DFT results

In₄Sb₃P (space group #215) was studied in HSE06 (remark: doubtful: it includes the strain energy of another functional's geometry), where its energy of mixing from InP and InSb in the F-43m structure equals 39.07 meV/atom.